## Sr3Ga2As4 [C2/m], +0.5% uniaxial strain along [010]
r2SCAN meta-GGA results
longest distance from As to its first shell of neighbours: 2.644 Å
mean transverse strain: 0.005 %

## BiAs7S12 [Pm], +1.6% biaxial strain in the (010) plane
r²SCAN+D3(BJ) results
longest distance from As to its first shell of neighbours: 2.666 Å
strain normal to the (010) plane: -0.478 %

## Al5N3PAs [Imm2]
r2SCAN meta-GGA results
longest distance from As to its first shell of neighbours: 2.349 Å

## Mg2ZnAs2 [Ibam], -3% uniaxial strain along [001]
r2SCAN meta-GGA results
longest distance from As to its first shell of neighbours: 3.065 Å
mean transverse strain: 1.301 %

## ordered In0.75Ga0.25As [Amm2], +1.5% biaxial strain in the (001) plane
DFT (PBEsol) results
longest distance from As to its first shell of neighbours: 2.704 Å
strain normal to the (001) plane: -1.435 %

## C4H6As10 [P21/c], at 1 GPa
r²SCAN+D3(BJ) results
longest distance from As to its first shell of neighbours: 1.923 Å
change in volume: -7.627 %

## In3Al2Sb2As3 [Imm2], +2% biaxial strain in the (010) plane
r2SCAN meta-GGA results
longest distance from As to its first shell of neighbours: 2.682 Å
strain normal to the (010) plane: -1.190 %

## Ga2PAs [Cm], +2% biaxial strain in the (010) plane
r2SCAN meta-GGA results
longest distance from As to its first shell of neighbours: 2.491 Å
strain normal to the (010) plane: -0.912 %

## Sr2AuAsO6 [C2/m], +1.5% biaxial strain in the (010) plane
HSE06 hybrid DFT results
longest distance from As to its first shell of neighbours: 1.904 Å
strain normal to the (010) plane: -1.115 %

## In3AlN3As [Pm], +1.2% biaxial strain in the (100) plane
r2SCAN meta-GGA results
longest distance from As to its first shell of neighbours: 2.591 Å
strain normal to the (100) plane: -0.762 %

## Zn2Ge2PAs3 [P1], -1% uniaxial strain along [100]
r2SCAN meta-GGA results
longest distance from As to its first shell of neighbours: 2.529 Å
mean transverse strain: 0.234 %

## Ga3Al2AsNP3 [C2221], +1% biaxial strain in the (001) plane
r2SCAN meta-GGA results
longest distance from As to its first shell of neighbours: 2.470 Å
strain normal to the (001) plane: -0.949 %